Calculated properties

Ca₃AlN₃ (C2/m, no. 12) by DFT-r2SCAN → energy of formation -1.2 eV per atom
Mg₂BeTeO₆ (Pnma, no. 62) by DFT-r2SCAN → energy of formation -2.3 eV per atom